| compound | space group | system | theory | remark | result |
|---|---|---|---|---|---|
| amorphous InGaZnO_x (In/Ga/Zn molar ratio 1/3/6) | - | O atom (neighbours Zn at 1.87 Å (which has 4 O), Zn at 1.97 Å (4 O), Zn at 2.03 Å (4 O), In at 2.23 Å (5 O); 3.72 Å from the defect) at an O vacancy (charge +2; the missing O was bonded to 1 In and 3 Zn; nearest metals Zn at 2.0 Å, Zn at 2.0 Å, In at 2.4 Å, Zn at 2.5 Å and Zn at 2.9 Å), convolved with a 1 eV broadening function, energies calibrated on the observed peak of ZnO | r²SCAN with half a core hole | such values missed their lab check; a learned potential made the glass | onset of the O K-edge absorption (where the cross-section reaches 0.25 Mb) 531.43 eV; centroid of the O K-edge absorption (over 528 to 548 eV) 538.87 eV; peak energy of the O K-edge absorption (1st of 4 peaks) 533.8 eV; peak energy of the O K-edge absorption (2nd of 4 peaks) 535.5 eV; peak energy of the O K-edge absorption (3rd of 4 peaks) 538.6 eV; peak energy of the O K-edge absorption (4th of 4 peaks) 542.9 eV |
| HfZrO₄ (hafnium zirconate) | P1̄, No. 2 | Pd_Zr center, ordered alloy | r²SCAN with HSE06 band edges | a charge may not be stable | zero phonon line (electron capture at charge -1) 2.85 eV; relaxation energy (electron capture at charge -1) 1.92 eV; mean phonon energy (electron capture at charge -1) 38 meV; classical barrier to nonradiative capture (electron capture at charge -1) 0.11 eV; emission width at 300 K (electron capture at charge -1) 0.80 eV |
| amorphous Ga-Zn oxide (Ga:Zn = 1:2) | - | O atom (bonded to 2 Ga and 1 Zn; 2.87 Å from the defect) at an O vacancy holding one H (charge -1; as H on metal; the missing O was bonded to 1 Ga and 3 Zn; nearest metals Ga at 1.8 Å, Zn at 2.1 Å, Zn at 2.2 Å, Zn at 2.8 Å and Zn at 3.2 Å) | r²SCAN | not checked against measurements; a learned potential made the glass; metals trap two of the electrons, and in HSE06 such forms are almost never as stable as charge +1; without the cell's charged background, about 0.2 eV higher per unit of positive charge; with the core hole its sign may differ | initial-state O 1s binding-energy shift (relative to its element's mean in the defect-free film) -0.28 eV; initial-state O 1s binding-energy shift (relative to the same atom without the defect) -0.55 eV |
| alpha-cristobalite SiO₂ (101) surface carrying 4.9 × 10¹⁴ single silanols/cm² | - | band of the O-H stretch of weakly hydrogen-bonded OH bonded to Si (one mode per cell) at the reacting site after the step O-SiMe3* + GaMe3 → O-GaMe2* + SiMe4 (earlier: SiMe3(NMe2) binds at O-H and loses NMe2 as HNMe2), slab model with a cell area of 1.6 nm² | PBEsol | such values missed their lab check in r2SCAN+rVV10; the product may have lower forms | harmonic wavenumber 3384 cm-1 |
| bare β-Ga2O3(010) | - | surface Ga atom (bonded to 4 O; 0.1 Å below the adsorbate-free surface's top heavy atom; one of 2 alike) beside reacted SiHMe3 (split into C3H9Si (on O) and H (on Ga)), coverage 0.73 per nm² | HSE06 ΔSCF on r²SCAN+rVV10 geometries | its lab check passed, but had no case like this; the surface is metastable, as it has a lower form; other products may be lower | core-level Ga 2p3/2 binding-energy shift (relative to the substrate's own line) 0.05 eV |
| dissociation of adsorbed CHC into adsorbed CH and adsorbed carbon on the Mo/Si-terminated tetragonal MoSi₂(110) surface | - | - | harmonic transition-state theory on optB88-vdW//rev-vdW-DF2 | the same calculation in rev-vdW-DF2 missed its lab check on barriers | log10 of the forward rate constant in s⁻¹ (200 °C) 1.0; log10 of the forward rate constant in s⁻¹ (300 °C) 3.1; log10 of the forward rate constant in s⁻¹ (400 °C) 4.6; log10 of the backward rate constant in s⁻¹ (300 °C, per site at unit coverages) -6.0 |
| pyridine adsorbed on bare monoclinic ZrO2(001) | - | molecularly adsorbed at 0.93 per nm² | r²SCAN+rVV10 | the surface is metastable, as it has a lower form; a bond of the surface opens | shortest bond from adsorbate N to surface Zr 2.33 Å; largest change in C-N bond length on adsorption 0.011 Å |
| zinc-blende gallium monoarsenide | F4̄3m, No. 216 | (As_Ga–Sn_Ga) defect complex, charge 0, spin 1/2, about Cs symmetry, nucleus: As with 3 Ga at 2.43 to 2.45 Å and 1 As at 2.51 Å, 2.51 Å from the atom with the most spin, mean of 2 alike | r²SCAN on HSE06 geometries | - | quadrupole coupling eQVzz/h of ⁷⁵As 48.4 MHz; net spin on the atom (in its Voronoi cell) 0.098 electrons |
| aluminum-doped zinc blende Zn₀.₆₇Mg₀.₃₃O, 8.33% of cation sites, with vacancy compensation on 4.17% of cation sites | - | stress-free, Zn₂₆Mg₁₆Al₄O₄₈ SQS supercell, one configuration | r²SCAN+rVV10 | not checked against measurements | lattice constant a 4.521 Å |
| 4H-SiC (space group P6₃mc) in which Se replaces 6.25% of the C atoms (3.0×10²¹ cm⁻³) | - | r2SCAN cell dimensions of the dopant-free crystal, periodic neutral dopants, h site 4-fold coordinated by Si, local point group 3m, spin-orbit effects excluded | r²SCAN | not checked against measurements; the structure may be peculiar to so small a cell; another form is close in energy, and other methods may prefer it | shift on doping of the lowest level into which the valence band edge splits -0.471 eV; spectral weight of the lowest level into which the valence band edge splits 28 %; shift on doping of the second-lowest level into which the valence band edge splits 0.200 eV; spectral weight of the second-lowest level into which the valence band edge splits 67 % |
| 4H-SiC | P63mc | Cl on C's site next to Sc on Si's site, 4H polytype, charge -1, spin 1/2, on the hexagonal site of C and the quasi-cubic site of Si, about C1 symmetry, nucleus: C with 4 Si at 1.88 to 1.89 Å, 4.38 Å from the atom with the most spin | r²SCAN on HSE06 geometries | - | net spin on the atom (in its Voronoi cell) 0.015 electrons |
| trigonal W₂C (tungsten hemicarbide) | P3̄1m, No. 162 | Cr in solid solution, Δμi ≤ 0 and vacancy E_f ≥ 0 as the only bounds on the rich limits, no limits from other compounds | r²SCAN | this method missed its lab check | equilibrium activation energy of diffusion by W vacancies, from its most stable site (W-rich) 4.03 eV; equilibrium activation energy of diffusion by W vacancies, from its most stable site (C-rich) 3.99 eV |
| wurtzite AlN | P63mc | Cd on Al's site, charge +1, spin 1, about C1 symmetry | PBEsol on HSE06 geometries | - | net spin on all the Al atoms 0.05 electrons; net spin on all the Cd atoms 0.12 electrons; net spin on all the N atoms 1.83 electrons |
| RhCl(CO)₂* → Rh(CO)₂* + Cl* on Rh(211) precovered with 7.5 O/nm² | - | periodic surface cell of 1.07 square nanometres | r²SCAN+rVV10//rev-vdW-DF2 | the same calculation in rev-vdW-DF2 missed its lab check on clean surfaces' barriers; the barrier may be too high, as the path starts above the reactants' lowest state; the layer rearranges into a higher form than its reference, and a lower one may exist; the slab's lower magnetic state isn't used | energy of the transition state relative to the gas-phase reactant -3.02 eV |
| perovskite BaZrO3 with 2 Ta for Zr and 1 Ba vacancy in 8 formula units | - | lowest arrangement found, stress-free, space group R-3m | r²SCAN+rVV10 | not checked against measurements | largest displacement of O from its ideal site 0.12 Å |
| a-InGaZnO₄ (6.9 OH/nm²) | - | band of the antisymmetric deformation of CH3 bonded to Si (6 modes per cell) at the reacting site after the step O-H* + SiMe3(NMe2) → O-SiMe3* + HNMe2, slab model with a cell area of 1.2 nm² | r²SCAN+rVV10 | not checked against measurements; one small patch, and a learned potential made the glass; the product may have lower forms | infrared intensity (per cell, field normal to the surface) 4.4 km/mol |
| F on O's site in amorphous In-Ga-Zn oxide (In:Ga:Zn = 1:1:2) | - | at an O site originally bonded to Zn at 1.97 Å, In at 2.12 Å, In at 2.17 Å, In at 2.30 Å | HISS | a learned potential made the glass; not checked against measurements; one site in one model | Fermi level, counted upwards from the conduction band minimum, at which the ion takes two electrons and parts into a neutral O vacancy and a distant ion (charge +1) -0.05 eV |
| fluorinated (1̄11) surface of monoclinic HfO₂ with 18.3 F atoms per nm² | - | surface Hf atom (bonded to 4 F and 4 O; 2.2 Å below the adsorbate-free surface's top heavy atom) beside intact adsorbed SiHMe3, coverage 0.76 × 10¹⁴ cm⁻² | r²SCAN ΔSCF on r²SCAN+rVV10 geometries | its lab check passed, but had no case like this; the surface is metastable, as it has a lower form; a bond of the surface opens; less sure for a transition metal in a compound | core-level Hf 4f7/2 binding-energy shift (relative to the substrate's own line) 0.99 eV; initial-state part of the Hf 4f7/2 shift (relative to the substrate's own line) 0.68 eV; final-state (screening) part of the Hf 4f7/2 shift (relative to the substrate's own line) 0.31 eV |
| Si on Ga's site with added H near the interface of Si3N4 on the polar faces of GaN | - | 0.8 Å deep in GaN, interface 1, Ga-face (0001) GaN/Si₃N₄ | HSE06 | one site in one model; one charge is only metastable; its depth differs with its charge; this method missed its lab check | transition level above valence band of GaN (+2/+1) 3.93 eV |
| bare Ge(100) in the p(2×2) buckled-dimer reconstruction | - | C atom (in C2H6N; bonded to 3 H and N; one of 2 alike) of the adsorbed product of the step Ti(NMe2)4 → Ti(NMe2)3* + NMe2*, coverage 0.78 × 10¹⁴ cm⁻² | PBEsol ΔSCF on r²SCAN+rVV10 geometries | not checked against measurements; the product may have lower forms | core-level C 1s binding-energy shift (relative to C bonded to 3 H and N in gaseous Ti(NMe2)4, a mean over 8 such atoms) -0.90 eV |
| the gas-phase oxidative addition CoCp(CO) + HBr → CoHCpBr(CO) | - | - | CCSD(T)//ωB97X-D3(BJ) | the same calculation in ωB97M-V missed its lab check on transition metals' reaction enthalpies; a species has a lower, rearranged form | reaction enthalpy at 298 K -129.0 kJ/mol |
| dissociation of adsorbed HfH(NH₂)F into adsorbed Hf(NH₂)F and H on the Hf/N-terminated HfN(100) surface | - | - | optB88-vdW//rev-vdW-DF2 | this method puts whole depositions too far uphill | reaction energy (each species adsorbed separately) 0.26 eV |
| amorphous InGaZnO_x (In/Ga/Zn molar ratio 1/1/4) | - | Zn atom (bonded to 4 O; 2.81 Å from the defect) at an O vacancy holding one H (charge +1; as H on metal; the missing O was bonded to 1 In and 2 Zn; nearest metals Zn at 1.7 Å, Zn at 1.7 Å, Zn at 2.8 Å, In at 3.0 Å and In at 3.3 Å) | HSE06 on r²SCAN geometries | such values missed their lab check; a learned potential made the glass; includes a lasting rearrangement of the glass | quadrupole coupling C_Q of ⁶⁷Zn -18.4 MHz |
| amorphous InGaZnO_x (In/Ga/Zn molar ratio 5/1/6) | - | O atom (bonded to 1 In and 3 Zn; 3.59 Å from the defect) at interstitial H (charge +1; as a hydroxyl; nearest metals In at 2.4 Å, Zn at 2.5 Å, In at 2.6 Å, In at 2.7 Å and In at 3.0 Å) | r²SCAN | such values missed their lab check; a learned potential made the glass | quadrupole coupling C_Q of ¹⁷O -2.69 MHz; field-gradient asymmetry η 0.21 |